Fe substituting for Cd in rock-salt CdS (space group Fm-3m) (1 in 27) was studied in SevenNet-l3i5 (machine-learned potential), where its ΔE_sub equals 1.19 eV. Within PBEsol, Zn on the Ir site (Zn_Ir) in L10 VIr (1 in every 16 substituted) is found to have a ΔE_sub of 0.74 eV. Ge substituting for Ga in NbPt9Ga2 (space group P4/mmm) (1 in 4) was studied in r2SCAN+SOC (remark: doubtful: it includes the strain energy of another functional's geometry), where its ΔE_sub equals 0.97 eV. Within r2SCAN+D3(BJ)-ATM+SOC, Ge on the Al site (Ge_Al) in BaZn3Al4 (space group P4/mmm) (1 in every 16 substituted) (remark: doubtful: it includes the strain energy of another functional's geometry) is found to have a ΔE_sub of 0.07 eV. Pt on the Rh site (Pt_Rh) in MnRh2S4 (space group I41/amd) (1 in every 8 substituted) was studied in LDA (remark: doubtful: it includes the strain energy of another functional's geometry), where its ΔE_sub equals 0.81 eV. La on the Sc site (La_Sc) (next to 10 Cu and 8 Ni) in Sc2Ni5Cu5 (space group Pmmm) (1 in every 4 substituted) was studied in r2SCAN+SOC, where its ΔE_sub equals -0.14 eV. Within PBEsol, Zn on the Si site (Zn_Si) (next to 6 Ni and 2 Si) in PtNi3Si4 (space group P21/m) (1 in every 16 substituted) is found to have a ΔE_sub of 0.56 eV. Within MS1, Pd on the Ni site (Pd_Ni) in Ti2Ni (space group Fd-3m) (1 in every 8 substituted) (remark: doubtful: it includes the strain energy of another functional's geometry) is found to have a ΔE_sub of -0.46 eV.